First-principles data

compound, symmetry, system, experiment, theory, remark, result
InAl3Sb3As, P3m1, -1% biaxial strain in the (11-20) plane, -, MS-B86bl, doubtful: the gap is so narrow that the bands may be crossed or inverted, calculated band gap 0.03 eV
Li₃Ge, No. 225, -, -, r²SCAN, -, density of states within about 0.2 eV of the Fermi level 0.321 states/eV per atom; mean Fermi velocity 7.806 10⁵ m/s
VCuIn₂, No. 123, -, -, RPA@r2SCAN, doubtful: it includes the strain energy of another functional's geometry, formation energy 0.08 eV/atom
MoPtSe₂Te₂, No. 164, same cell size and shape as HfPtSe₂Te₂, -, v2-sregTM, "doubtful: the average over energy may be far from the value at the Fermi level itself, and can even change the other way", density of states within about 0.2 eV of the Fermi level 0.451 states/eV per atom
Fe₇Mn₃, No. 156, -, -, vdW-DF2, "doubtful: the cells may be in different spin or electronic states, so their differences needn't come from the stated change", formation energy 0.06 eV/atom
C₁₂H₁₄Cl₂N₂O₈, No. 2, -, -, rVV10, doubtful, mean electron effective mass 2.42 m_e
Li₂NiIn, No. 216, -, -, PET-OMat-S (machine-learned potential), -, lowest optical phonon at the zone centre (negative if imaginary) 153.7 cm⁻¹
Ru₂CuAl₆, No. 15, "-1.5% [010] uniaxial strain, lateral dimensions fixed", -, r2SCAN+D3(BJ), -, "density of states within about 0.4 eV of the Fermi level 0.436 states/eV per atom; energy relative to the unstrained cell 1.789 meV/atom; uniaxial stress, positive in tension -2.183 GPa"
K₃Rb₃H₄Br₂, No. 5, -, -, PBEsol, -, volume 29.4 Å³/atom
ZrWCSi, R3m, -, -, LAK, -, calculated band gap 0.00 eV
Co₅Ag₃, No. 25, -, -, revTPSS, -, density of states within about 0.2 eV of the Fermi level 0.915 states/eV per atom; spin polarisation near the Fermi level -67.52 %; largest spin moment on one atom 1.866 μB
CuBeSe2, I-42d, -0.5% uniaxial strain along [110], -, WC, -, density of states within about 0.2 eV of the Fermi level 0.673 states/eV per atom
Sn4SSe3, C2/m, -0.8% uniaxial strain along [001], -, optB86b-vdW, -, volume 26.3 Å³/atom
Ag2CuSiSe4, I-42m, -, -, r²SCAN, -, calculated band gap 0.00 eV
NiSb₄Te₇, No. 164, under 6 GPa, -, r2SCAN+rVV10, -, lattice constant a 4.037 Å; lattice constant c 22.61 Å; density 7.488 g/cm³; mean distance to the nearest neighbour 2.879 Å; shortest distance from Te to its first shell of neighbours 2.657 Å; longest distance from Te to its first shell of neighbours 3.068 Å
Zr₂HfS₂Se₄, No. 156, "+1.5% (0001) biaxial strain, out-of-plane dimension fixed", -, PBEsol0, -, calculated band gap 1.81 eV
Ru₂PtCu₄Al₃, No. 156, -, -, PBEsol, -, volume 14.6 Å³/atom
Ti3IrPdIn3, P-6, -, -, SevenNet-l3i5 (machine-learned potential), -, elastic constant C44 24.15 GPa; Poisson's ratio (Hill average) 0.386; longitudinal speed of sound in a polycrystal 3.779 km/s; transverse speed of sound in a polycrystal 1.631 km/s; elastic Debye temperature 207.4 K
K₂UO₄, No. 139, -, "a = 4.335, c = 13.1 Å (K2MgF4 type)", r²SCAN, -, density 5.078 g/cm³; mean distance to the nearest neighbour 2.212 Å; lattice constant a 4.340 Å; lattice constant c 13.20 Å; mean distance from the K site to its first shell of neighbours 2.681 Å
Hf4TiC5, R-3m, -, -, HSE06, -, volume 12.0 Å³/atom
Pd₂AuAgSn₄, No. 164, -, -, LDA (VWN), -, density of states within about 0.2 eV of the Fermi level 0.381 states/eV per atom
Hf₅Ga₃, No. 193, (0001)-plane biaxial strain: +1.6%, -, r²SCAN, -, calculated band gap 0.00 eV
MgAuBi, No. 194, -, -, WC, -, density of states within about 0.2 eV of the Fermi level 0.450 states/eV per atom
Zr₆CuAuAl₄, No. 139, -, -, TASK, -, density of states within about 0.4 eV of the Fermi level 0.628 states/eV per atom